Computed values

According to DFT (LDA), HfNb2O6 (P-3m1) (remark: doubtful) has a density of states within about 0.2 eV of the Fermi level of 0.249 states/eV per atom.
According to LDA+SOC, VTaTi2Si4 (#47) has a density of states within about 0.2 eV of the Fermi level of 0.556 states/eV per atom.
According to DFT-r2SCAN, GaNi2Al (Fm-3m) has a density of states within about 0.2 eV of the Fermi level of 0.407 states/eV per atom and a mean Fermi velocity of 7.420 10⁵ m/s.
According to PW91, In2CuAg5 (#25) has a density of states within about 0.2 eV of the Fermi level of 0.340 states/eV per atom.
At the DFT-PBE level, a sheet of TeMoO6 (remark: doubtful) shows a density of states within about 0.2 eV of the Fermi level of 0.192 states/eV per atom.
At the PW91 level, Zr4Si3Ge (#10) (on the lattice of Ti4Si3Ge) shows a density of states within about 0.2 eV of the Fermi level of 0.353 states/eV per atom.
At the DFT (LDA) level, MoNbO5 (#38) shows a density of states within about 0.2 eV of the Fermi level of 0.410 states/eV per atom and a largest spin moment on one atom of 0.001 μB.
At the PBE+D3 level, InAuO (Cmme) (at 9 GPa) shows a density of states within about 0.2 eV of the Fermi level of 0.122 states/eV per atom.
According to PBE+SOC, WSiC2 (#160) (+1.5% uniaxial strain along [0001]) has a density of states within about 0.2 eV of the Fermi level of 0.377 states/eV per atom and a mean Fermi velocity of 3.379 10⁵ m/s.
According to optB88-vdW, a two-dimensional crystal of Cu2SeTe has a density of states within about 0.2 eV of the Fermi level of 0.558 states/eV per atom.
At the DFT (LDA) level, AlCuAg (#156) (+4.5% shear strain between [1-100] and [11-20]) (remark: doubtful: the k-mesh, or the interpolation on it, may be too coarse) shows a density of states within about 0.2 eV of the Fermi level of 0.293 states/eV per atom.
At the DFT-PBE level, Fe2PtNi (I4/mmm) shows a density of states within about 0.2 eV of the Fermi level of 0.597 states/eV per atom, a mean Fermi velocity of 4.442 10⁵ m/s, a spin polarisation near the Fermi level of -37.78 % and a largest spin moment on one atom of 2.753 μB.